transition-state theory on HSE06-D3(BJ)//r²SCAN+rVV10 predicts that Mo(CO)6 adsorbed on a full inhibitor layer of acetic acid (bound by AcOH + OH* → C2H3O2* + H2O; 3.4 per nm²) on amorphous SiO2 with 4.1 OH per nm² (1.45 nm² cell, gas at 10 Pa) (remark: not checked against measurements; one patch of a glass that a learned potential made; the slab has a lower form; with estimated vibrations) has a log10 θeq of the intact molecule at 250 °C, neglecting reactions of -6.3. transition-state theory on rev-vdW-DF2//r²SCAN+rVV10 predicts that TiCl4 adsorbed on a full inhibitor layer of acetic acid (bound by AcOH → C2H3O2* + ½ H2; 7.6 per nm²) on Ru (0001), bare (1.57 nm² supercell, gas pressure 10 Pa) (remark: not checked against measurements; the adsorbed precursor is ionized, so this holds only at about one per cell; with estimated vibrations) has a log10 θeq of the intact molecule at 250 °C, neglecting reactions of -7.0. transition-state theory on rev-vdW-DF2//r²SCAN+rVV10 predicts that HfCl4 adsorbed on a full inhibitor layer of tris(dimethylamino)(methyl)silane (bound by SiMe(NMe2)3 → SiC5H15N2* + C2H6N*; 1.3 per nm²) on W (110), bare (1.48 nm² supercell, gas pressure 10 Pa) (remark: not checked against measurements; with estimated vibrations) has a log10 θeq of the intact molecule at 250 °C, neglecting reactions of -9.6. transition-state theory on optB88-vdW//r²SCAN+rVV10 gives Mo(CO)6 adsorbed on a full inhibitor layer of butanoic acid (bound by nPrCOOH + OH* → C4H7O2* + H2O; 4.5 per nm²), less one molecule per cell, on amorphous Al2O3 surface bearing 7.2 OH groups per nm² (1.11 nm² supercell, gas pressure 10 Pa) (remark: not checked against measurements; one patch of a glass that a learned potential made; the reference layer relaxed to a lower form; the slab has a lower form; with estimated vibrations) a log10 θeq of the intact molecule at 250 °C, neglecting reactions of -2.8. transition-state theory on optB88-vdW//r²SCAN+rVV10 gives Mo(C6H6)2 adsorbed on β-Si3N4(0001) with 6.0 OH and 6.0 NH per nm² (1.50 nm² cell, gas at 10 Pa) (remark: not checked against measurements; a structure isn't fully relaxed; the slab has a lower form) a log10 θeq of the intact molecule at 250 °C, neglecting reactions of -6.0.